Simulation summary

compound	symmetry	case	theory	result
orthorhombic Rb₂Hg₃F₉	Cmmm	-	r2SCAN	B0 64 GPa
Mg2MoB5	Amm2	no spin	r2SCAN	B0 157 GPa
La2O2S	I4/mmm	-	PBE	calculated min. direct gap 2.78 eV
monoclinic Ca₂VN₃	C2/c	-	r2SCAN	crystallographic density Dx 3.43 g/cc; ΔE vs. competing phases -144 meV per atom; E_coh per atom 5.28 eV atom⁻¹